Simulation summary

At the B2GP-PLYP-D3(BJ)//ωB97X-D3(BJ) level, the gas-phase dissociative electron attachment e⁻ + SnMe2(SiH3) → SnMe(SiH3) + CH3⁻ (remark: not checked against measurements) shows a thermochemical threshold energy at 0 K of 1.78 eV.
At the PBEsol + dilute-defect thermodynamics level, Zr_Al in zirconium trialuminide in I4/mmm, no. 139 (Al3Zr-type (D0_23) structure, site symmetry -4m2, multiplicity 4) (remark: not checked against measurements) shows an effective (Arrhenius) formation energy at 300 °C (stoichiometric crystal) of 1.92 eV, an effective (Arrhenius) formation energy at 300 °C (0.2 at.% excess Al) of 3.80 eV and an effective (Arrhenius) formation energy at 300 °C (0.2 at.% excess Zr) of 0.33 eV.
At the PBEsol at r²SCAN's lattice level, O_i-P_Si in 4H-silicon carbide (polytype 4H, defect charge +1, local symmetry C1) (remark: the defect has a further local mode, which wasn't calculated) shows a bond length O-C (at the defect) of 1.393 Å and a mean distance from P to 4 C neighbours (for the defect's P) of 1.801 Å.
According to r²SCAN (VASP), L21 Pd2ZrAl (remark: not checked against measurements; the lattice has imaginary phonons at 295 K in one or more functionals) has a ballistic conductance per area (across the (001) plane) of 0.600 ×10¹⁵ S/m², a ballistic conductance per area (across the (110) plane) of 0.672 ×10¹⁵ S/m², a ballistic conductance per area (across the (111) plane) of 0.715 ×10¹⁵ S/m² and a ballistic conductance per area (mean over all planes) of 0.670 ×10¹⁵ S/m².
At the optB88-vdW//rev-vdW-DF2 level, SiHI3 adsorbed on the Si-terminated Mo5Si3(110) surface (remark: the same calculation in rev-vdW-DF2 missed its lab check) shows an adsorption energy (negative if bound) of -0.92 eV and a formation energy (against HI(g), SiH4(g) and H2(g)) of -2.98 eV.
At the PBEsol on r²SCAN+rVV10 geometries level, perovskite SrTiO3 with 1 In substituting for Ti and 1 H interstitial per 4 formula units (minimum-energy configuration among those sampled, fully optimized, P1 symmetry, a ≤ b ≤ c in pseudocubic notation) (remark: not checked against measurements) shows a mean Born effective charge of Sr along a of 2.44 e, a mean Born effective charge of Sr along b of 2.55 e, a mean Born effective charge of Sr along c of 2.60 e, a mean Born effective charge of Ti along a of 6.62 e, a mean Born effective charge of Ti along b of 6.02 e and a mean Born effective charge of Ti along c of 5.47 e.
According to PBE0-D3(BJ)//ωB97X-D3(BJ), the gas-phase dissociative ionization e⁻ + Mo(EtCp)(CO) → Mo(CO) + EtCp⁺ + 2 e⁻ (remark: not checked against measurements; a ground state's spin is unsure) has a thermochemical threshold energy at 0 K of 11.80 eV.
According to LAK on r²SCAN geometries, a Zn atom (neighbours O at 1.94, 1.95, 1.98 and 2.01 Å; nearest metal Ga at 3.15 Å; 2.33 Å from the defect) at interstitial H (charge 0; as H on metal; nearest metals Zn at 1.8 Å, Zn at 2.3 Å, Ga at 2.5 Å, Ga at 2.9 Å and Ga at 3.1 Å) in non-crystalline Ga-Zn oxide of metal composition Ga:Zn = 5:1 (remark: a learned potential made the glass; this form is never the stable one in HSE06) has a net s spin on the atom (in its PAW sphere) of -0.002 electrons, a net p spin on the atom (in its PAW sphere) of -0.002 electrons and a net d spin on the atom (in its PAW sphere) of 0.008 electrons.
At the PBE0-D3(BJ)//ωB97X-D3(BJ) level, electron-impact cracking of CuBr2 gas to CuBr⁺ + Br + 2e⁻ (remark: not checked against measurements; the double hybrid and the other functionals disagree) shows a thermochemical threshold energy at 0 K of 11.79 eV.
At the PBE0-D3(BJ)//ωB97X-D3(BJ) level, the electron-induced loss of a singly charged chlorine cation from gas-phase NbFCl4 leaving neutral NbFCl3 and 2 free electrons (remark: not checked against measurements) shows a thermochemical threshold energy at 0 K of 16.02 eV.
According to r²SCAN+rVV10//rev-vdW-DF2, Ni/Si-terminated NiSi(111) with adsorbed SiF2I (remark: the same calculation in rev-vdW-DF2 missed its lab check) has a formation energy (against HF(g), SiH4(g), HI(g) and H2(g)) of -4.64 eV.
At the r²SCAN level, an In atom (bonded to 4 O; 3.01 Å from the defect) at interstitial H (charge +1; as a hydroxyl; nearest metals Ga at 2.4 Å, In at 2.6 Å, In at 2.6 Å, Zn at 2.7 Å and In at 2.8 Å) in amorphous In-Ga-Zn oxide (In:Ga:Zn = 3:1:2) (remark: not checked against measurements; a learned potential made the glass; without the cell's charged background, about 0.2 eV higher per unit of positive charge; with the core hole its sign may differ) shows an initial-state In 1s binding-energy shift (relative to its element's mean in the defect-free film) of 0.29 eV and an initial-state In 1s binding-energy shift (relative to the same atom without the defect) of 0.18 eV.
At the r²SCAN+rVV10 level, a C atom (in a molecule with no bond to the surface; bonded to 3 H and C; 1.5 Å above the adsorbate-free surface's top heavy atom) of intact adsorbed (3-aminopropyl)triethoxysilane on CH3-terminated amorphous SiO2 (4.1 Si-CH3 nm⁻²) (surface coverage 0.69 nm⁻²) (remark: one small patch, and a learned potential made the glass) shows a bond length C-H of 1.09 Å and a bond length C-C of 1.51 Å.
According to ωB97M-V//ωB97X-D3(BJ), the gas-phase dissociative ionization e⁻ + Cu(OH)(dmap) → Cu(dmap) + OH⁺ + 2 e⁻ (dmap: 1-dimethylamino-2-propoxo) (remark: not checked against measurements) has a thermochemical threshold energy at 0 K of 16.26 eV.
According to r²SCAN+rVV10, one Pt atom on suspended single-layer h-BN with a 21.8° tilt GB made of 5-7 rings, N-N bonded (relaxed adsorption geometry, approach from above) (remark: this method missed its lab check) has a height above the sheet's mid-plane of 2.00 Å.
At the r²SCAN+rVV10 level, Ca on W's site in 2H-WSe2 in P63/mmc (remark: this charge state isn't settled) shows a Bader charge of the Ca atom (defect charge -3) of 1.26 e.